When NaBa2Cu3O6 (Fmmm) is calculated with r2SCAN shifted to the HSE06 gap, the computed onset above band gap is 0.10 eV, the onset of direct absorption at 10 per μm is 2.33 eV, the direct absorption at 589 nm is 0.60 per μm and the efficiency of an ideal solar cell 0.5 μm thick by direct absorption is 13.6 %.

When Ba2CuAg (Pmc21) is calculated with DFT-r2SCAN, the interband ε2 (0.5 eV) is 55, the interband ε2 (0.75 eV) is 38, the interband ε2 (1 eV) is 32, the interband ε2 (1.25 eV) is 23, the interband ε2 (1.5 eV) is 18 and the interband ε2 (2 eV) is 11.